First-principles data

crystal	space group	functional	result
Sr5CaSnGeO2	Amm2	PBEsol	highest Γ-point phonon frequency of the simulation cell 331.7 cm⁻¹; energy of mixing ΔE_mix (reference states: Sr6SnGeO2 and Ca6SnGeO2, both in space group P4/mmm) 6.526 meV atom⁻¹
YScV2Si4S4	I4mm, No. 107	SevenNet-0 (machine-learned potential)	highest Γ-point phonon frequency of the simulation cell 320.8 cm⁻¹; energy of mixing ΔE_mix (reference states: ScVSi2S2 and YVSi2S2, both in space group P4mm) 20.90 meV atom⁻¹
Sc2AlInN4	Pmm2, No. 25	LDA	highest Γ-point phonon frequency of the simulation cell 674.5 cm⁻¹
ScIn3N4	Pm-3m	r2SCAN	highest Γ-point phonon frequency of the simulation cell 510.2 cm⁻¹; energy of mixing ΔE_mix (reference states: ScN and InN, both in space group Fm-3m) 47.70 meV atom⁻¹
matlockite-type BaFCl	P4/nmm, No. 129	PBEsol	highest Γ-point phonon frequency of the simulation cell 288.2 cm⁻¹
SrCaScVO6	I-4, No. 82	PBE	highest Γ-point phonon frequency of the simulation cell 770.6 cm⁻¹
InAlGa2As4	P-42m, No. 111	PET-OMat-S (machine-learned potential)	highest Γ-point phonon frequency of the simulation cell 331.0 cm⁻¹; energy of mixing ΔE_mix (reference states: InGa3As4 and InAl3As4, both in space group P-43m) 0.963 meV atom⁻¹
gamma-CuBr	F-43m	PBE	highest Γ-point phonon frequency of the simulation cell 150.7 cm⁻¹